Calculated properties

Nb4RhTi4 (space group I4/mmm, No. 139) was studied in r2SCAN+D3(BJ), where its atomic volume equals 17 Å^3/atom.
Within PET-OMAD-S (machine-learned potential), Sc2AgAuAl2 (space group P3) is found to have an atomic volume of 18 Å^3/atom.